DFT results

When rhombohedral Hf₂V₃Co (space group R3̄m) (15 GPa) is calculated with LDA, the density of states within about 0.2 eV of the Fermi level is 0.852 states/eV per atom.
We ran r²SCAN on tetragonal AlVTa₂O₈ (space group I4̄) and found that its formation energy is -3.02 eV per atom.
We ran HSE06 on monoclinic Pb₃SnSe₄ (space group C2/m) and found that its shortest distance from Pb to its first shell of neighbours is 3.068 Å and its longest distance from Pb to its first shell of neighbours is 3.097 Å.
When 2H-niobium(IV) selenide is calculated with LDA, the density of states within about 0.2 eV of the Fermi level is 0.933 states/eV per atom.
We ran PBEsol on monoclinic Ni₃Au₈ (space group C2/m) and found that its volume is 15.2 Å³ per atom.
When Eu2AuGe (space group Fm-3m) (+2.25% shear strain between [001] and [110]) is calculated with PBEsol, the density of states within about 0.2 eV of the Fermi level is 3.241 states/eV per atom, the mean Fermi velocity is 0.794 10⁵ m/s, the spin polarisation near the Fermi level is 87.73 %, the largest spin moment on one atom is 6.471 μB, the energy relative to the unstrained cell is 1.269 meV/atom and the shear stress is 0.757 GPa.
We ran rev-vdW-DF2 on triclinic Zr₃SnSe₆Te₂ (space group P1) (3 GPa) and found that its volume is 25.6 Å³ per atom.
When AuAgBr6 (space group P312) is calculated with r²SCAN+D3(BJ), the calculated band gap is 0.00 eV.
When orthorhombic TiGa₂ (space group Cmmm) (uniaxial strain ε = -1.2% along [010]) is calculated with r²SCAN, the density of states within about 0.2 eV of the Fermi level is 0.365 states/eV per atom, the energy relative to the unstrained cell is 1.376 meV/atom and the uniaxial stress, positive in tension is -2.060 GPa.
When orthorhombic boron monosulfide (space group Fmm2) (with the lattice vectors of BSe) is calculated with HSE06, the calculated smallest direct gap is 3.609 eV and the median energy of the optical transitions is 7.676 eV.
We ran revPBE0 on tetragonal Ac₂HfN₂S₂ (space group I4/mmm) and found that its calculated smallest direct gap is 2.806 eV and its median energy of the optical transitions is 7.887 eV.
When orthorhombic trifluorophosphine (space group Ama2) (2 GPa) is calculated with rev-vdW-DF2, the calculated band gap is 5.61 eV.
When orthorhombic Sc₂GaSb (space group Cmcm) (uniaxial strain ε = -1.2% along [001]) is calculated with HSE06, the volume is 22.6 Å³ per atom.
We ran r²SCAN on Zn2AgS4 (space group Fd-3m) and found that its density of states within about 0.4 eV of the Fermi level is 0.842 states/eV per atom.
We ran LDA on tetragonal Sn₂CdS₃ (space group I4/mmm) and found that its elastic constant C33 is 147.9 GPa, its elastic constant C44 is 15.14 GPa, its Poisson's ratio (Hill average) is 0.299, its longitudinal speed of sound in a polycrystal is 4.262 km/s, its transverse speed of sound in a polycrystal is 2.280 km/s and its elastic Debye temperature is 270.4 K.
When monoclinic C₆H₆S₆ (space group P2₁/c) is calculated with HSE06+BSE, the binding energy of the lowest direct exciton is 1.065 eV and the energy of the lowest bright exciton is 2.350 eV.
When rhombohedral CoPd₅ (space group R32) is calculated with rSCAN, the density of states within about 0.2 eV of the Fermi level is 1.111 states/eV per atom, the spin polarisation near the Fermi level is -73.18 % and the largest spin moment on one atom is 2.389 μB.
We ran PBEsol+D3 on orthorhombic ordered GaSb₀.₅As₀.₅ (space group Pmn2₁) (remark: doubtful: it includes the strain energy of another functional's geometry) and found that its energy relative to the Cmmm order is 8.064 meV/atom.
We ran HSE06 on rhombohedral Pd₂CuSn₄ (space group R3̄m) (under biaxial strain of +2% in the (112̄0) plane) and found that its calculated band gap is 0.00 eV.
When monoclinic BeZnHg₃Te₅ (space group Pm) (under biaxial strain of -1% in the (001) plane) is calculated with PBE0, the calculated band gap is 1.39 eV.
When tetragonal ordered Sn₀.₁₂₅Si₀.₈₇₅ (space group I4̄2m) is calculated with LDA, the calculated smallest direct gap is 0.501 eV.
When C2H3N (space group P21/c) (at 1.5 GPa) is calculated with LDA (remark: doubtful), the hole mass (harmonic mean over directions) is 2.125 m_e.
We ran PBEsol on tetragonal Sc₂Pt₈P (space group P4/mmm) (4.5 GPa) and found that its density of states within about 0.4 eV of the Fermi level is 0.373 states/eV per atom.
We ran SevenNet-0 (machine-learned potential) on tetragonal Mg₄PdCu₃ (space group P4/mmm) and found that its elastic constant C44 is 43.03 GPa, its Poisson's ratio (Hill average) is 0.371, its longitudinal speed of sound in a polycrystal is 4.572 km/s, its transverse speed of sound in a polycrystal is 2.071 km/s and its elastic Debye temperature is 277.5 K.
We ran PET-OMat-S (machine-learned potential) on monoclinic CoNi₂ (space group C2/m) and found that its lowest optical phonon at the zone centre (negative if imaginary) is 174.7 cm⁻¹.
When trigonal HfSnS₂Te₂ (space group P3̄m1) is calculated with rev-vdW-DF2, the formation energy is -0.66 eV per atom.
When monoclinic C₂H₂N₄O₁₂ (space group P2₁/c) (under biaxial strain of -1.2% in the (010) plane) is calculated with HSE06+D3(BJ), the calculated smallest direct gap is 5.912 eV and the hole mass (harmonic mean over directions) is 3.202 m_e.
When epsilon1-Cu3Ge (space group Pmmn) (+1% uniaxial strain along [100]) is calculated with r²SCAN, the density of states within about 0.2 eV of the Fermi level is 0.261 states/eV per atom, the energy relative to the unstrained cell is 0.526 meV/atom and the uniaxial stress, positive in tension is 1.508 GPa.
We ran PBEsol on Au2SnSb (space group P4/mmm) (remark: doubtful: the k-mesh, or the interpolation on it, may be too coarse) and found that its density of states within about 0.4 eV of the Fermi level is 0.438 states/eV per atom and its energy relative to the R-3m order is 3.314 meV/atom.
We ran MN12-SX on tetragonal YbCo₂Ga₂ (space group I4/mmm) (under biaxial strain of -1% in the (001) plane) and found that its density of states within about 0.2 eV of the Fermi level is 0.481 states/eV per atom.
We ran PBEsol on orthorhombic VPd₅ (space group Cmmm) and found that its volume is 14.2 Å³ per atom.
We ran PBEsol on monoclinic Mo₄Pd₄AgAu₃ (space group C2) and found that its density is 13.67 g/cm³, its mean distance to the nearest neighbour is 2.717 Å, its lattice constant a is 9.140 Å, its lattice constant b is 8.236 Å, its lattice constant c is 4.908 Å and its β of the conventional cell is 97.25 °.